Simulation summary

We ran LDA (VWN) on InN (+3% biaxial strain in the (0001) plane) (remark: doubtful: it includes the strain energy of another functional's geometry) and found that its E_strained − E_unstrained is 32.69 meV per atom.
We ran MEAM (force field) on B2 CoFe (space group Pm-3m) (-1% biaxial strain in the (001) plane) and found that its E_strained − E_unstrained is 1.036 meV per atom and its average in-plane stress (tensile positive) is -1.377 GPa.
When orthorhombic Re3Co5 (space group Pmm2) (-1.2% biaxial strain in the (010) plane) is calculated with PET-OMat-S (machine-learned potential), the E_strained − E_unstrained is 5.299 meV per atom and the average in-plane stress (tensile positive) is -5.861 GPa.
When monoclinic TaNb2VO10 (space group Pm) (-1% uniaxial strain along [010]) is calculated with PET-MAD-S 1.6 (machine-learned potential), the E_strained − E_unstrained is 0.935 meV per atom and the stress along the uniaxial loading direction (positive for tension) is -2.136 GPa.
When rhombohedral Li2TaNbO6 (space group R3) (+0.75% biaxial strain in the (0001) plane) is calculated with MACE-MPA-0 (machine-learned potential), the E_strained − E_unstrained is 0.802 meV per atom and the average in-plane stress (tensile positive) is 1.545 GPa.
We ran PET-OMAD-S (machine-learned potential) on tetragonal Pt6AgZn (space group P4/mmm) (+1% uniaxial strain along [100], other dimensions held) and found that its E_strained − E_unstrained is 1.275 meV per atom and its stress along the uniaxial loading direction (positive for tension) is 2.716 GPa.
When trigonal InGa3SeS3 (space group P3m1) (+1.6% biaxial strain in the (0001) plane) is calculated with PET-OMAD-S+D3(BJ) (machine-learned potential), the E_strained − E_unstrained is 4.139 meV per atom and the average in-plane stress (tensile positive) is 1.824 GPa.
When monoclinic SiCO4 (space group P2_1) (+1.2% biaxial strain in the (001) plane) is calculated with DFT (PBEsol), the E_strained − E_unstrained is 0.908 meV per atom and the average in-plane stress (tensile positive) is 1.690 GPa.